We ran LAK on r2SCAN geometries on an O atom (bonded to 1 Ga and 2 Zn; 2.49 Å from the defect) at an O vacancy (charge 0; the missing O was bonded to 2 Ga and 1 Zn; nearest metals Ga at 1.7 Å, Ga at 1.8 Å, Zn at 1.9 Å, Zn at 2.9 Å and Zn at 3.6 Å) in low-density amorphous InGaZnO4 (5.24 g/cm³) (remark: such values missed their lab check; a learned potential made the glass; the sign means little, as η is near 1) and found that its ¹⁷O quadrupole coupling constant (C_Q) is -5.15 MHz.